LaNi₄Cu [P6̄m2], uniaxial ε_[0001] = +1.5%, ε⊥ = 0 by GGA-PBEsol -> nearest-neighbor distance averaged over all atoms 2.519 Å, shortest Ni–X distance (X in the first shell) 2.448 Å, longest Ni bond length in the first coordination shell 2.492 Å
ordered TiS₀.₅Se₁.₅, free-standing 2D crystal by GGA-PBEsol -> nearest-neighbor distance averaged over all atoms 2.460 Å, height difference Δz between the highest and lowest atoms 3.143 Å, a-axis lattice constant 3.431 Å, lattice parameter b 5.965 Å, ⟨d⟩ from the Ti site to its 6 NNs 2.500 Å